| formula | space group | system | method | result |
|---|---|---|---|---|
| W2Mo2STe7 | - | sheet, +0.75% biaxial strain in its plane | PBE+D3(BJ) | mean nearest-neighbor separation 2.663 Å; vertical distance between the top and bottom atoms 10.61 Å; min. S–1NN distance 2.393 Å; distance from S to its farthest first-shell neighbor 2.405 Å |
| Ge₂Si₄W₃ | C2/m, #12 | +4.5% [001]/[010] shear strain | DFT-PBEsol | mean nearest-neighbor separation 2.589 Å; min. Si–1NN distance 2.579 Å; distance from Si to its farthest first-shell neighbor 2.719 Å |
| SeSn₂Te | R3̄m, #166 | cell parameters taken from Pb₂SeTe | DFT-PBE | mean nearest-neighbor separation 3.163 Å; ⟨d_NN⟩ (Sn site, 6-fold coordination) 3.197 Å |
| Al₄GaP₅ | R3m, #160 | under biaxial strain of +3% in the (0001) plane, other dimensions fixed | DFT-PBEsol | mean nearest-neighbor separation 2.391 Å; min. Al–1NN distance 2.388 Å; distance from Al to its farthest first-shell neighbor 2.422 Å |
| zirconium titanate (ZrTiO₄) | Cmmm, #65 | +0.75% [100]/[001] shear strain | DFT-PBE | mean nearest-neighbor separation 2.004 Å; min. O–1NN distance 1.976 Å; distance from O to its farthest first-shell neighbor 2.129 Å |
| InI3 | - | sheet | DFT-r2SCAN | mean nearest-neighbor separation 2.939 Å; vertical distance between the top and bottom atoms 3.404 Å; lattice parameter a 7.366 Å; ⟨d_NN⟩ (I site, 2-fold coordination) 2.939 Å |
| BiGaO₆Sr₂ | Fm3̄m, #225 | cell parameters taken from Sr₂GaTaO₆ | DFT-PBEsol | mean nearest-neighbor separation 2.100 Å; ⟨d_NN⟩ (Bi site, 6-fold coordination) 2.031 Å |
| Ga4Se3S | P3m1 | +5.4% shear strain between [11-20] and [0001] | PBE+D3(BJ) | mean nearest-neighbor separation 2.441 Å; min. Ga–1NN distance 2.390 Å; distance from Ga to its farthest first-shell neighbor 2.473 Å |